Simulation summary

When an O atom (bonded to 1 In and 2 Zn at 1.85 to 2.04 Å) in low-density a-InGaZnO₄ model with ρ = 5.24 g·cm⁻³ (defect-free, melt-quenched sample 4) is calculated with HSE06 on r2SCAN geometries (remark: such values missed their lab check; a learned potential made the glass), the ¹⁷O quadrupolar coupling constant C_Q is 4.56 MHz.